When Ta2NbCr3N6 (P31m, no. 157) is calculated with r2SCAN meta-GGA, the density is 8.059 g/cm3, the average nearest-neighbour interatomic distance is 1.937 Å, the a-axis lattice constant is 5.455 Å, the unit-cell edge length c is 5.555 Å, the mean Nb–neighbor distance (4 nearest neighbors) is 2.113 Å and the mean Ta–neighbor distance (4 nearest neighbors) is 2.067 Å. When Y3FeCu (P63/m) is calculated with DFT (PBEsol), the density is 5.827 g/cm3, the average nearest-neighbour interatomic distance is 2.791 Å, the a-axis lattice constant is 7.564 Å, the unit-cell edge length c is 4.442 Å, the mean Cu–neighbor distance (2 nearest neighbors) is 2.221 Å and the mean Fe–neighbor distance (2 nearest neighbors) is 2.964 Å. We ran DFT (PBEsol) on Cd3Ag5Zn8 (Pm-3m, no. 221) and found that its density is 9.154 g/cm3, its average nearest-neighbour interatomic distance is 2.712 Å, its a-axis lattice constant is 6.332 Å, its mean Ag–neighbor distance (8 nearest neighbors) is 2.730 Å and its mean Cd–neighbor distance (8 nearest neighbors) is 2.762 Å. We ran DFT (PBEsol) on Hg2ZnTe3 (Cc, no. 9) and found that its density is 7.323 g/cm3, its average nearest-neighbour interatomic distance is 2.693 Å, its a-axis lattice constant is 7.769 Å, its b is 13.51 Å, its unit-cell edge length c is 7.779 Å and its β (conventional cell) is 109.3 deg.